| compound | symmetry | system | theory | lowest Γ-point phonon frequency excluding acoustic modes (imaginary reported as negative) [cm⁻¹] |
|---|---|---|---|---|
| wurtzite GaAs | P63mc | - | DFT-PBEsol | 56.74 |
| HgNaP | P6_3mc | - | r2SCAN+D3(BJ) | 22.04 |
| CdSnO3 | C2/m | - | MACE-MPA-0 (machine-learned potential) | -76.63 |
| InNbO6Pb2 | Amm2 | - | MACE-MPA-0 (machine-learned potential) | 44.85 |
| Li2NbO6Sb | R-3 | +0.75% axial strain in the [0001] direction | DFT-PBEsol | 134.9 |
| Al2PAs | R3m | - | MACE-MPA-0+D3(BJ) (machine-learned potential) | 91.25 |
| HfO2 | P42/nmc | +2% uniaxial strain along [001] | revTPSS | 78.89 |
| Ag2H | P-3m1 | - | DFT-PBEsol | 69.85 |
| HgZnSeTe | R3m | - | MACE-MPA-0+D3(BJ) (machine-learned potential) | 25.98 |
| AsHg2I | R3m | - | SevenNet-0 (machine-learned potential) | 25.24 |
| rutile O2Ti | P4_2/mnm | +1% biaxial (001) strain at constant perpendicular cell length | GFN1-xTB (tight binding) | -182.4 |
| AgNbRu2 | Fm-3m | - | DFT-PBEsol | 147.8 |